{"compound": "Ta3Hf3Ti2Si8", "space_group": "Pmm2", "method": "PET-OMat-S (machine-learned potential)", "remark": "doubtful: the cell and its end members may not have kept one structure", "excess enthalpy over a mechanical mixture of Pmm2 Ta3Ti5Si8 and Pmm2 Ta3Hf5Si8 [meV atom⁻¹]": -1.744}
{"compound": "Fe2CoNi3B6", "space_group": "Amm2, orthorhombic", "method": "PBEsol", "average DOS within approximately ±0.4 eV of the Fermi level [states/eV per atom]": 0.483, "spin polarization near the Fermi level [%]": -10.38, "largest local magnetic moment (spin contribution) [μ_B]": 1.008}
{"compound": "L11 NiCu", "system": "(11-20) surface plane, 6.2-Å-thick slab", "method": "PBEsol", "average distance from each atom to its closest neighbor [Å]": 2.390, "vertical distance between the film's topmost and bottommost nuclei [Å]": 4.903, "shortest interatomic distance [Å]": 2.330}
{"compound": "La2NP", "space_group": "R-3m", "method": "WC", "average DOS within approximately ±0.4 eV of the Fermi level [states/eV per atom]": 0.192}
{"compound": "InGa2Al3Te6", "system": "ultrathin sheet", "method": "PBE", "remark": "doubtful", "ionisation energy [eV]": 5.12}
{"compound": "Ba2TiTaO6", "space_group": "P4/mmm", "system": "neutral Ba vacancy, 30-atom cell", "method": "PBEsol", "average DOS within approximately ±0.4 eV of the Fermi level [states/eV per atom]": 0.130}
{"compound": "HfTi2", "space_group": "C2/m, monoclinic", "system": "(110) surface plane, 5.7-Å-thick slab", "method": "PBE", "E_vac − E_F [eV]": 3.31}
{"compound": "YSc2N3", "space_group": "Cmcm, orthorhombic", "system": "(001) surface plane, 7.0-Å-thick slab", "method": "r2SCAN", "surface energy [J/m²]": 1.16}
{"compound": "NiZnSn2", "system": "film with its surfaces parallel to the (10-10) planes, thickness ≈ 7 Å, Al substituted for the outermost Sn", "method": "vdW-DF-C09", "remark": "doubtful", "average DOS within approximately ±0.2 eV of the Fermi level [states/eV per atom]": 0.464}
{"compound": "TiNbGe2", "space_group": "Cmmm", "system": "(010) surface, 7.0 Å film", "method": "PBE", "computed E_g [eV]": 0.00}
{"compound": "PdNi5", "system": "film with its surfaces parallel to the (100) planes, approximately 8 Å thick, {110} in cubic notation", "method": "PBE", "average DOS within approximately ±0.2 eV of the Fermi level [states/eV per atom]": 1.670, "spin polarization near the Fermi level [%]": -83.02, "largest local magnetic moment (spin contribution) [μ_B]": 0.807}
{"compound": "K2PtF6", "space_group": "P-3m1", "system": "(10-10) surface, 15.3 Å film", "method": "PBE", "average distance from each atom to its closest neighbor [Å]": 2.162, "vertical distance between the film's topmost and bottommost nuclei [Å]": 13.55, "shortest interatomic distance [Å]": 1.953}
{"compound": "chalcopyrite LiInS2", "space_group": "I-42d, tetragonal", "method": "HSE06@PBE", "computed max. energy gap near E_F [eV]": 3.181, "computed E_LUMO − E_HOMO [eV]": 3.181, "experimental value": "LiInS2 (Pna21): band gap = 3.57 eV (298 K)"}
{"compound": "CoCu", "space_group": "P-6m2", "method": "PW91", "lowest optical phonon frequency at Γ (imaginary shown as negative) [cm^-1]": 96.40}
{"compound": "CuSnP2", "space_group": "I-42d, tetragonal", "system": "(110) surface plane, 5.9-Å-thick slab", "method": "LDA", "average DOS within approximately ±0.2 eV of the Fermi level [states/eV per atom]": 0.472}
{"compound": "Ti2CuAl", "space_group": "Cmmm", "system": "neutral Cu vacancy, 32-atom cell, from the pure elements", "method": "revTPSS", "remark": "doubtful: it includes the strain energy of another functional's geometry", "E_form [eV]": 2.22}
{"compound": "InGaAl2Sb4", "space_group": "Cm, monoclinic", "system": "(010) surface plane, 4.4-Å-thick slab", "method": "PBE+D3", "conduction band minimum below the vacuum level [eV]": 3.49}
{"compound": "Al5PAs4", "space_group": "I-4m2", "method": "PBEsol", "remark": "without LO-TO splitting", "ω_max(Γ) [cm^-1]": 427}
{"compound": "Zr3Ge3N8", "space_group": "R3, rhombohedral", "system": "scandium incorporated on the zirconium sublattice, on 1 of 6 sublattice sites", "method": "PBEsol", "computed max. energy gap near E_F [eV]": 1.796, "computed E_LUMO − E_HOMO [eV]": 0.074}
{"compound": "YInAl2O6", "space_group": "R3, rhombohedral", "method": "r2SCAN", "CBM effective mass [m_0]": 0.39}
{"compound": "Pd2Zn", "space_group": "Pnma", "system": "neutral Pd-on-Zn antisite, 24-atom cell", "method": "PBE", "remark": "doubtful", "average DOS within approximately ±0.4 eV of the Fermi level [states/eV per atom]": 0.502}
{"compound": "GeSSe", "space_group": "P3m1, trigonal", "system": "ultrathin sheet, layer count 1", "method": "PBEsol+D3", "remark": "doubtful", "conduction band minimum below the vacuum level [eV]": 5.57}
{"compound": "VCl3", "space_group": "R-3", "system": "sheet, 1 layer", "method": "r²SCAN+rVV10", "ionisation energy [eV]": 6.56}
{"compound": "Ta3Ge4Si2", "space_group": "C222, orthorhombic", "system": "(001) surface plane, 20.0-Å-thick slab", "method": "PBE", "remark": "doubtful: it includes the strain energy of another functional's geometry", "surface energy [J/m²]": 1.67}
{"compound": "W2MoGeSi5", "space_group": "Cm, monoclinic", "system": "(010) surface plane, 4.6-Å-thick slab", "method": "PBEsol", "average DOS within approximately ±0.2 eV of the Fermi level [states/eV per atom]": 0.612}
{"compound": "CdMnTe2", "space_group": "P312, trigonal", "method": "PBE", "remark": "not the ground state", "V/N [Å³ per atom]": 26.9}
{"compound": "C11b Hf2Cu", "system": "(110) surface plane, 8.8-Å-thick slab", "method": "LDA", "surface energy [J/m²]": 2.22}
{"compound": "Si2GeP3", "system": "ultrathin sheet", "method": "revTPSS", "remark": "doubtful: the result may have an error that comes from the set-up or the analysis", "conduction band minimum below the vacuum level [eV]": 3.97}
{"compound": "Bi3Sb5", "space_group": "R3m, rhombohedral", "system": "neutral antisite antimony on the bismuth sublattice, supercell size: 32 atoms, chemical potential limit: Bi-rich", "method": "r2SCAN", "remark": "doubtful: it includes the strain energy of another functional's geometry", "E_form [eV]": 0.06}
{"compound": "Ge3Si3N8", "space_group": "Cc, monoclinic", "method": "PBE", "bulk modulus K [GPa]": 190}
{"compound": "NbWCr2N2", "space_group": "P4mm, tetragonal", "method": "MACE-MPA-0 (machine-learned potential)", "bulk modulus K [GPa]": 246}
{"compound": "CdZnS2", "space_group": "P3m1, trigonal", "method": "PBEsol", "computed max. energy gap near E_F [eV]": 1.281, "computed E_LUMO − E_HOMO [eV]": 1.281}